Computed values

We ran DFT (r2SCAN) on wurtzite GaN with Sc on 33.3% of the cation sites, with the dopants filling whole columns along c (stress-free, Ga32Sc16N48 cell) (remark: the same calculation in HSE06 missed its lab check) and found that its calculated band gap (counting any defect levels) is 2.98 eV.
We ran HSE06 on r2SCAN+rVV10 geometries on vacancy-compensated Sc-doped Pca2₁ ZrO2, Sc on 12.5% of cation sites and vacancies on 3.12% of O sites (unstressed, one Zr28Sc4O62 SQS, uniform polarization inversion, SA-type oxygen displacement across the cation planes, Pbcm structure on the path) (remark: the polar phase is strongly distorted) and found that its calculated band gap (at the transition state) is 4.56 eV.